| compound | case | functional | remark | result |
|---|---|---|---|---|
| an N dangling bond (backed by three Ga) with S in place of the N near the interface of Si3N4 on the polar faces of GaN | 1.0 Å into the GaN from interface 2, the N face, (000-1), of GaN against Si3N4 | DFT (r2SCAN) | one site in one model; the defect moves or rebonds away from this site; not checked against measurements | passivation reaction energy (negative if exothermic) exchanging atoms with orthorhombic S8 and N2 molecules (Fermi level at mid-gap of GaN) -0.27 eV |
| gas-phase H2S activation by Mo(CO)5 through oxidative addition to yield MoH(SH)(CO)5 | - | r2SCAN-D4//ωB97X-D3(BJ) | the same calculation in ωB97M-V missed its lab check on transition metals' reaction enthalpies; the path may end in a higher isomer of the product | ΔH_rxn at 298 K -33.1 kJ/mol |
| insertion reaction VOCl3 + SiF2 → VO(SiClF2)Cl2 in the gas phase | - | CCSD(T)//ωB97X-D3(BJ) | the same calculation in ωB97M-V missed its lab check on transition metals' reaction enthalpies; a species has a lower, rearranged form | ΔH_rxn at 298 K -119.9 kJ/mol |
| Mo(N(CH3)2)4* → Mo(N(CH3)2)3* + N(CH3)2* step on C-covered Mo(321) (7.2 C atoms per nm²) | supercell area of 1.67 nm² | r2SCAN+rVV10//rev-vdW-DF2 | the same calculation in rev-vdW-DF2 missed its lab check on clean surfaces' barriers; the surface itself rearranges | reverse reaction barrier with respect to separately adsorbed products 2.93 eV; apparent activation energy relative to the gas-phase reactant -4.79 eV |
| reaction H2* + F* → HF* + H* on Ru/Si-terminated CsCl-type RuSi(110) precovered with 15.4 F per nm² | supercell area of 0.97 nm² | optB88-vdW//rev-vdW-DF2 | not checked against measurements; the surface itself rearranges; the layer rearranges into a lower form than its reference; an adsorbed state may be short-lived; the layer has a lower arrangement that the search missed; the search may have missed a lower arrangement of the layer; may include a further rebuilding of the surface; the layer is metastable | energy change of the surface reaction, each species adsorbed on its own -0.68 eV |
| amorphous GaZnO_x (Ga/Zn = 1/5) | Zn atom (bonded to 4 O; 3.16 Å from the defect) at an O vacancy with one H 2.3 Å away (charge -1; as H on metal; the missing O was bonded to 2 Ga and 1 Zn; the metals nearest to the vacant site are Ga at 1.6 Å, Ga at 1.8 Å, Zn at 2.5 Å, Zn at 2.9 Å and Zn at 3.3 Å) | DFT (r2SCAN) | such values missed their lab check; a learned potential made the glass; metals trap two of the electrons, and in HSE06 such forms are almost never as stable as charge +1 | ⁶⁷Zn quadrupole coupling constant (C_Q) 15.0 MHz; quadrupolar asymmetry parameter η_Q 0.18 |
| baddeleyite-type hafnium oxide | lithium–strontium defect pair (Li_i–Sr_Hf), total spin moment of 1 μB in the +2 charge state and 0 μB in the +1 charge state | HISS | the carrier changes its orbital on the way; the host also self-traps holes; from an extrapolated curve; such barriers missed their lab check, and real ones can be far lower | classical thermal barrier for hole capture from the 1D configuration-coordinate model, starting charge state +1 0.06 eV |
| amorphous phase of Ta3N5 | reaction Ta-N + HCl → Ta-Cl + H-N of one molecule with one Ta-N bond, one typical site with d(Ta–N) = 2.06 Å, CN(attacked Ta) = 5 N, CN(leaving N) = 4 Ta, ∠Ta–N–Ta = 100°, 112° and 134° to this bond | PBE0-D3(BJ) on r2SCAN+rVV10 geometries | a learned potential made the glass; the molecule splits at another bond first; the attacked bond doesn't fully break | calculated cell bandgap at the Γ point after the reaction 3.07 eV |
| hydroxylated α-Al2O3(0001) (5.1 terminal OH nm⁻², 5.1 bridging OH nm⁻²) | reaction O-H* + ZrCl4 → O-ZrCl3* + HCl (first ligand exchange), cell area 1.37 nm² | HSE06-D3(BJ)//r2SCAN+rVV10 | - | calculated band gap of the thin slab before the reaction step (surface states included) 6.73 eV; ε_HOMO of the starting slab relative to the vacuum level -8.36 eV; E_LUMO of the slab vs. vacuum (before the step) -1.63 eV; calculated E_LUMO − E_HOMO of the thin slab after the step (surface states counted, any volatile product removed) 5.27 eV; post-reaction HOMO level of the slab relative to E_vac (any gaseous by-product removed) -8.42 eV; lowest unoccupied orbital energy of the slab on the vacuum scale after the step, once any gaseous product has left -3.15 eV |
| amorphous SiO2 with 4.1 OH/nm² | band of the antisymmetric deformation of CH3 bonded to C (mixed with the scissor of CH2 bonded to C and N; 3 modes per cell) at the reacting site after the step O-H* + (O)2Hf(NEtMe)2* → (O)3Hf(NEtMe)* + HNEtMe (earlier: Hf(NEtMe)4 binds at O-H and loses NEtMe as HNEtMe, then the grafted group loses NEtMe as HNEtMe to another O-H), 1.5 nm² surface cell | r2SCAN+rVV10 | not checked against measurements; one small patch, and a learned potential made the glass; the product may have lower forms | per-cell infrared absorption intensity for light polarized normal to the surface 5.0 km/mol |
| Si dangling bond back-bonded to three C atoms near the interface of SiO2 on the polar (0001) and (000-1) faces of 4H-SiC | 0.8 Å into the 4H-SiC from interface 1, the Si face, (0001), of 4H-SiC against SiO2, total charge 0, reaction: Si-F → bare Si + F in a nearby bond | r2SCAN + transition-state theory with a kT/h prefactor | one path at one site in one model; the bonds that change differ from those named; not checked against measurements | log₁₀(k_f / s⁻¹) at 125 °C -11.0; log₁₀(k_f / s⁻¹) at 400 °C -1.0; log10 of the reverse rate in s⁻¹ at 125 °C 8.9; log10 of the reverse rate in s⁻¹ at 400 °C 10.8 |
| α-AlF3 (01-12) surface with one additional AlF3 unit on it | ligand transfer F* + HI → I* + HF, which hands I to the added Al atom (originally bonded to 5 F), 1.92 nm² supercell | transition-state theory on ωB97M-V//r2SCAN+rVV10 | r2SCAN+rVV10 missed its lab check on barriers; the barrier may be largely the molecule's release from another site | log10 of the rate per vacant site in s⁻¹ for barrier crossing from the gas phase, 1 Torr and 150 °C -8.1; log10 of the rate per vacant site in s⁻¹ for barrier crossing from the gas phase, 1 Torr and 250 °C -6.1; log10 of the rate per vacant site in s⁻¹ for barrier crossing from the gas phase, 1 Torr and 350 °C -4.8; log10 k (k in s⁻¹) at 150 °C, starting from the adsorbed state -6.7; log10 k (k in s⁻¹) at 250 °C, starting from the adsorbed state -3.1; log10 k (k in s⁻¹) at 350 °C, starting from the adsorbed state -0.6 |
| the reaction H2* → 2 H* on Si-terminated C54-TiSi2(111) precovered with 10.3 Cl per nm² | 1.36 nm² cell | rev-vdW-DF2 | the layer has a lower arrangement that the search missed; the barrier may be far too high, as the path may not begin at the reactant's lowest pose; the surface itself rearranges; counts from the reactant's rearranged layer; the top may be too high, as its layer is in a higher form than the reactant's; may include a further rebuilding of the surface | hydrogen–hydrogen distance in the transition structure (bond being broken) 1.14 angstrom; magnitude of the imaginary vibrational wavenumber at the saddle point, slab kept rigid 825 cm^-1; q_ads(TS), net Bader charge -0.46 e; ZPE correction to E_a,fwd 0.01 eV |
| an O vacancy with added N near the interface of amorphous SiO2 on amorphous InGaZnO4 (model 2) | 2.3 Å into the amorphous InGaZnO4 from interface 1 | DFT (r2SCAN) | one site in one model; the defect moves or rebonds away from this site; an unsure charge correction; a lower structure may be missing; not checked against measurements | binding energy of N relative to a free N atom (positive if bound), Fermi level at the VBM of amorphous InGaZnO4 4.77 eV; nitrogen binding energy (positive when bound, relative to the free atom) for a midgap Fermi level in amorphous InGaZnO4 2.51 eV |
| amorphous InGaO_x (In/Ga = 1/2) | In atom (bonded to 6 O; 3.43 Å from the defect) at interstitial H (charge -1; as a hydroxyl; nearest metals Ga at 2.5 Å, In at 2.7 Å, Ga at 2.8 Å, Ga at 3.0 Å and In at 3.1 Å) | HSE06 on r2SCAN geometries | such values missed their lab check, which had only other elements; a learned potential made the glass; metals trap two of the electrons, and in HSE06 such forms are almost never as stable as charge +1 | quadrupole coupling constant C_Q of ¹¹⁵In 303 MHz |
| the reaction N2H4* → NH2NH* + H* on Ru(0001) precovered with 5.9 C2H5 per nm² | 1.02 nm² cell | RPBE//rev-vdW-DF2 | any barrier to entering the layer is left out | apparent activation energy relative to the gas-phase reactant 1.30 eV |